Computed values

According to PBEsol, disodium metasilicate (Na2SiO3) [Cmc21] (+2.4% biaxial strain in the (010) plane) has a theoretical direct band gap of 4.065 eV.
At the PBEsol level, PdGe2 [Cmce] shows a DOS near EF (about ±0.4 eV) of 0.342 states/eV per atom.
According to MACE-MPA-0 (machine-learned potential), HfTaO4 [P-4m2] has an atomic volume of 10.9 Å3/atom.
At the PBEsol level, ZnGeSn2N4 [I-4] (-0.8% biaxial strain in the (001) plane) shows an out-of-plane strain ε⊥ for the (001) orientation of 1.133 %.